{"compound": "CdZn4SeTe4", "space_group": "R3m", "system": "(11-20) surface, 8.6 Å film", "method": "hybrid DFT (HSE06)", "calculated smallest valence-to-conduction band gap at the same k-point [eV]": 2.491}
{"compound": "CaMgF4(010) slab", "space_group": "C2/c, No. 15", "system": "film thickness 10.8 Å", "method": "HISS", "calculated smallest valence-to-conduction band gap at the same k-point [eV]": 9.963}